Simulation summary

With r²SCAN+rVV10//rev-vdW-DF2, we obtain for Ir(EtCp)(chd) adsorbed on Ir(111) precovered with 5.6 NH per nm² (1.61 nm² cell, chd: 1,3-cyclohexadiene) (remark: the same calculation in rev-vdW-DF2 missed its lab check on clean surfaces; the layer rearranges into a lower form than its reference; the search may have missed a lower arrangement of the layer; it binds differently on the clean surface) a ΔE_ads relative to the clean surface (positive = weaker adsorption) of 0.67 eV.